Computed values

- TiSi2 in Cmcm, Mg on Ti's site, rich limits set by the pure elements or spontaneous vacancies, ignoring other compounds: RPBE on r²SCAN geometries (remark: not checked against measurements) dissolution energy of Mg from bulk Mg (Ti-rich) 2.58 eV, dissolution energy of Mg from bulk Mg (Si-rich) 1.20 eV
- Al2O3 in non-crystalline form, one triplet O2 molecule, at the minimum-energy site of one simulation cell, centre 2.36 Å from the closest atom of the guest-free glass, closest contact O···Al = 2.37 Å: r²SCAN+rVV10 (remark: not checked against measurements; a learned potential made the glass; the search can miss sites where the gas takes an electron or reacts) solution energy E_sol (gas-phase reference, negative = bound) 0.42 eV, zero-point correction to the dissolution energy 0.05 eV